Calculated properties

We ran r2SCAN + SOC on CaSeO3 (P21) and found that its valence-band spin-splitting energy is 0.00 meV and its CB spin splitting is 0.00 meV. When BaMg₂(PO₄)₂ (R-3) is calculated with r2SCAN + SOC, the valence-band spin-splitting energy is 0.00 meV, the spin-splitting parameter α of the valence band is 0.00 eV Å, the CB spin splitting is 0.00 meV and the linear spin-splitting coefficient of the conduction band is 0.00 eV Å. We ran r2SCAN + SOC on TlAgPb2Cl6 (R3) and found that its valence-band spin-splitting energy is 9 meV, its spin-splitting parameter α of the valence band is 0.11 eV Å, its CB spin splitting is 380 meV and its linear spin-splitting coefficient of the conduction band is 1.3 eV Å. When KAgMgCl₆ (C2) is calculated with r2SCAN + SOC, the valence-band spin-splitting energy is 0.00 meV and the CB spin splitting is 6 meV. When Rb₂ZrAt₆ (Fm-3m) is calculated with r2SCAN + SOC, the valence-band spin-splitting energy is 0.00 meV, the spin-splitting parameter α of the valence band is 0.00 eV Å, the CB spin splitting is 0.00 meV and the linear spin-splitting coefficient of the conduction band is 0.00 eV Å. We ran r2SCAN + SOC on NaSn₂ (C2/m) and found that its valence-band spin-splitting energy is 0.00 meV, its spin-splitting parameter α of the valence band is 0.00 eV Å, its CB spin splitting is 0.00 meV and its linear spin-splitting coefficient of the conduction band is 0.00 eV Å. When Na₂Y₂B₂TeO₁₀ (P2₁/c) is calculated with r2SCAN + SOC, the valence-band spin-splitting energy is 0.00 meV, the spin-splitting parameter α of the valence band is 0.00 eV Å, the CB spin splitting is 0.00 meV and the linear spin-splitting coefficient of the conduction band is 0.00 eV Å. We ran r2SCAN + SOC on Na₃PtRh₃O₈ (R-3m) and found that its valence-band spin-splitting energy is 0.00 meV, its spin-splitting parameter α of the valence band is 0.00 eV Å, its CB spin splitting is 0.00 meV and its linear spin-splitting coefficient of the conduction band is 0.00 eV Å. We ran r2SCAN + SOC on C₁₆H₁₈CdN₁₂O₂S₂ (P-1) and found that its valence-band spin-splitting energy is 0.00 meV, its spin-splitting parameter α of the valence band is 0.00 eV Å, its CB spin splitting is 0.00 meV and its linear spin-splitting coefficient of the conduction band is 0.00 eV Å. When α-Si₃N₄ (P31c) is calculated with r2SCAN + SOC, the valence-band spin-splitting energy is 0.00 meV and the CB spin splitting is 0.00 meV. We ran r2SCAN + SOC on C₁₀H₁₆BrCuN₄S₂ (C2/c) and found that its valence-band spin-splitting energy is 0.00 meV, its spin-splitting parameter α of the valence band is 0.00 eV Å, its CB spin splitting is 0.00 meV and its linear spin-splitting coefficient of the conduction band is 0.00 eV Å. We ran r2SCAN + SOC on InGa2N3 (Cc) and found that its valence-band spin-splitting energy is 0.00 meV, its spin-splitting parameter α of the valence band is 0.08 eV Å and its CB spin splitting is 0.00 meV.